Computed values

Q: What does HSE give for IrSr₂O₃ in Immm, no. 71 (remark: without LO-TO splitting)?
A: The top zone-centre optical mode is 811 cm^-1.

Q: What does GGA-PBEsol give for AgAu2 in C2/m (remark: without LO-TO splitting)?
A: The top zone-centre optical mode is 161 cm^-1.

Task: estimate the MACE-MPA-0 (machine-learned potential) result for BaAg2SiSTe3 in Cm (remark: without LO-TO splitting).
Answer: top zone-centre optical mode 450 cm^-1

Q: What does HSE06+D3 give for PtHfS₄ in P3̄m1, no. 164 (+1% biaxial strain in the (0001) plane) (remark: without LO-TO splitting)?
A: The top zone-centre optical mode is 349 cm^-1.